DFT results

ZnGePSb (Cc) by r2SCAN meta-GGA => average volume per atom 23.8 Å³ per atom
CoYK2O4 (Pm) by LC-ωPBE => largest local magnetic moment (spin contribution) 1.833 μ_B
AlGa4P4As (Imm2), -0.8% biaxial strain parallel to (010) by DFT (PBEsol) (remark: doubtful) => ε(0) 12.5
BaCaZnBi2 (Cmc21), +1% biaxial strain in the (001) plane by PET-OMAD-S+D3(BJ) (machine-learned potential) => energy relative to the unstrained structure 2.190 meV per atom, average in-plane stress (tensile positive) 1.110 GPa
In2ScYN4 (Pmm2), uniaxial strain ε = -2% along [001] by GW (G₀W₀@HSE06) => computed lowest direct bandgap 2.875 eV
Nb6TaTi (Amm2), same cell size and shape as TiTaW6 by r2SCAN meta-GGA => average nearest-neighbor distance 2.728 Å, average distance from the Nb site to its 8 nearest neighbors 2.750 Å
TiPtSi (P63mc) by r2SCAN meta-GGA => transverse elastic wave velocity in the polycrystal 2.794 km/s, Θ_D (elastic) 374.0 K
KH2I (Pmmn) by r2SCAN meta-GGA => lowest optical phonon frequency at Γ (imaginary shown as negative) -82.57 cm-1, ⟨ε_∞⟩ 2.200, mean long-wavelength refractive index 1.483
TaZr3CN3 (Pmm2) by DFT (PBEsol) (remark: doubtful: the k-mesh, or the interpolation on it, may be too coarse) => average DOS within approximately ±0.2 eV of the Fermi level 0.320 states/eV per atom
KSmSe2 (R-3m), at 1 GPa by SCAN+rVV10 => average DOS within approximately ±0.2 eV of the Fermi level 0.583 states/eV per atom, average v_F 0.862 10⁵ m/s, spin polarisation near the Fermi level 100 %, largest local magnetic moment (spin contribution) 5.085 μ_B
Ga3Rh2PtSc3 (P-62m) by DFT (PBEsol) (remark: without LO-TO splitting) => maximum zone-center phonon frequency (no LO-TO splitting) 247 cm-1
In2N (P63mc), on the lattice of Sc2N by r2SCAN meta-GGA => average DOS within approximately ±0.2 eV of the Fermi level 0.211 states/eV per atom
Heusler Co2FeGe (Fm-3m), uniaxial strain ε = -1.2% along [110] by DFT (PBEsol) => lowest optical phonon frequency at Γ (imaginary shown as negative) 197.4 cm-1
HgAg2SiTe2Se2 (Pc) by DFT (PBEsol) => ΔE_f -0.15 eV/atom
PtNa2I6 (R-3), uniaxial strain ε = -1.5% along [11-20] by HSEsol => computed energy band gap 1.65 eV
BiCdSrF (P4/nmm), +2% strain along the [110] axis, no transverse cell relaxation by r2SCAN meta-GGA (remark: without LO-TO splitting) => maximum zone-center phonon frequency (no LO-TO splitting) 217 cm-1
ordered Hf0.2Zr0.8 (Immm), +1% biaxial strain parallel to (010) by DFT (PBEsol) => average volume per atom 22.3 Å³ per atom
Al5InAs3P3 (P3m1), (0001) biaxial strain, ε_∥ = -3%, ε_⊥ = 0 by HSE06 hybrid DFT => computed energy band gap 0.86 eV
PtPbAsO6 (P312) by SG4 => lowest optical phonon frequency at Γ (imaginary shown as negative) 92.99 cm-1
ZnPbSe2 (Cm) by r2SCAN meta-GGA => average volume per atom 28.9 Å³ per atom
TaAs (P-62m) by r2SCAN meta-GGA => average volume per atom 19.9 Å³ per atom
Pb2NaKBr6 (R3) by HSE06 hybrid DFT => computed energy band gap 3.48 eV
Sn2InAu (P4/mmm) by N12 => Hill shear modulus 13.39 GPa, Young's modulus (Voigt–Reuss–Hill average) 37.33 GPa, elastic stiffness constant C11 75.60 GPa, elastic stiffness constant C12 50.27 GPa, elastic stiffness constant C13 53.09 GPa, elastic stiffness constant C33 64.10 GPa
CuAg (Pmmn) by r²SCAN-L => ΔE_f 0.13 eV/atom